Calculated properties

Ca₂CdO₆S (space group R3̄); HSE06; electron effective mass: 0.45 electron masses
NNiSiSr (space group P4/nmm), at the lattice parameters of SrNiGeN; r²SCAN; resistivity from phonons at 300 K (in the basal plane): 39.56 μΩ cm; resistivity from phonons at 300 K (along c): 181.3 μΩ cm; electron-phonon coupling constant λ: 0.383; electrons' mean free path at 300 K: 5.134 nm
NTi₂Zn (space group P6₃/mmc), ε_[11̄00] = -2.4%, uniaxial; r²SCAN; computed band gap: 0.00 eV
Cs2ThBr5I (space group I4mm), +1.6% uniaxial strain along [100]; r2SCAN+rVV10; computed smallest direct gap: 4.097 eV
MgTiF6 (space group Fm-3m); PBEsol; Poisson's ratio (Hill average): 0.283; longitudinal speed of sound in a polycrystal: 7.081 km/s; transverse speed of sound in a polycrystal: 3.898 km/s; elastic Debye temperature: 533.0 K
As₄HgIn₄S (space group R3m); r²SCAN (remark: without LO-TO splitting); highest zone-center phonon: 308 cm⁻¹
Ti₃WZn₂ (space group P4/mmm), at the lattice parameters of Ti₃WAl₂; BLYP; density of states within about 0.2 eV of the Fermi level: 0.898 states/eV per atom
LaLuO₃ (space group P3m1), at p = 6 GPa; PET-OMat-S (machine-learned potential) (remark: without LO-TO splitting); highest zone-center phonon: 533 cm⁻¹
B19 AuTi martensite; LDA; computed band gap: 0.00 eV
Al₂As₃Ga₃N₂ (space group I4̄m2); r²SCAN; formation energy: -0.42 eV per atom
LaMg₂Zn₂ (space group I4/mmm); SevenNet-l3i5 (machine-learned potential) (remark: without LO-TO splitting); highest zone-center phonon: 236 cm⁻¹
CdIn₃Mg₂Sc₆ (space group C2/m); PET-OMat-S (machine-learned potential); formation energy: -0.32 eV per atom
PoTe3Se8 (space group P2/m); PET-MAD-S 1.6+D3(BJ) (machine-learned potential); bulk modulus: 30 GPa
cubic CaZrF6 (space group Fm-3m), +2.4% biaxial strain in the (001) plane; AM05; energy relative to the unstrained cell: 10.87 meV/atom; mean in-plane stress, positive in tension: 3.502 GPa
ordered NaBr₀.₇₅I₀.₂₅ (space group Pm3̄m); PBEsol; bulk modulus: 20 GPa
C₃Hf₂Nb₃Ti (space group R3); MACE-MPA-0 (machine-learned potential) (remark: doubtful: the cell is unstable against strain in DFT); bulk modulus: 148 GPa
AsN₆Sb (space group R3), ε_[112̄0] = +1%, uniaxial; EV93 (remark: doubtful); mean electronic relative permittivity: 9.167; long-wavelength refractive index (mean over directions): 3.028
YAuOS (space group R-3m); r²SCAN; volume: 17.4 Å³ per atom
Ag₂HgS₂Se₂Si (space group Fmm2); r²SCAN; lattice constant a: 8.007 Å; lattice constant b: 8.200 Å; lattice constant c: 11.76 Å; density: 5.734 g/cm³; mean distance to the nearest neighbour: 2.335 Å
MgLaCoAl2 (space group P4/mmm); HSE06 (remark: doubtful: it includes the strain energy of another functional's geometry); formation energy: -0.31 eV per atom
AlCsSe₃ (space group Cc), +1.6% (001) biaxial strain; HSE06 (remark: without LO-TO splitting); highest zone-center phonon: 404 cm⁻¹
ZnTl2SnAs4 (space group I-42m); HSE06; computed band gap: 0.00 eV
Cu3Zn5 (space group Cmmm); MACE-MPA-0 (machine-learned potential); volume: 13.3 Å³ per atom
Cs₂S₃TeY₂ (space group P3m1), -4.5% (0001) biaxial strain; r²SCAN; computed band gap: 0.68 eV